Computed values

formula & space group & system & functional & remark & result \\
\hline
ZnGa2SnN4 & Pm & - & PET-OMAD-S (machine-learned potential) & without LO-TO splitting & top optical phonon 677 cm⁻¹ \\
Zn$_{2}$LuSbO$_{6}$ & No. 12 & - & hybrid DFT (HSE06) & - & computed band gap 3.54 eV \\
Sc$_{2}$Ag$_{2}$Cu$_{2}$InGa & No. 115 & - & DFT (PBEsol) & - & density of states within about 0.2 eV of the Fermi level 0.371 states/eV per atom; elastic constant C11 174.9 GPa; elastic constant C12 50.72 GPa; elastic constant C13 99.68 GPa; elastic constant C33 125.0 GPa; elastic constant C44 59.40 GPa \\
CsRb$_{2}$AsO$_{4}$ & No. 121 & - & MACE-MPA-0+D3(BJ) (machine-learned potential) & without LO-TO splitting & top optical phonon 750 cm⁻¹ \\
UGeTe & No. 139 & - & DFT (LDA) & - & energy of formation -0.42 eV per atom \\
BaLaBiZrO$_{6}$ & No. 146 & - & r²SCANh & - & onset of strong absorption (10 per μm) 5.039 eV; reflectance at 589 nm 12.96 %; refractive index at 589 nm 2.125; extinction coefficient at 589 nm 0.000; refractive index at 193 nm 2.970; extinction coefficient at 193 nm 0.929 \\
FeWO$_{4}$Cl & No. 59 & parallel (FM) spin order & DFT (LDA) & - & largest spin moment on one atom 3.839 μB \\
Ni2AuTe6 & #162 & - & PET-OMat-S (machine-learned potential) & - & energy of formation -0.17 eV per atom \\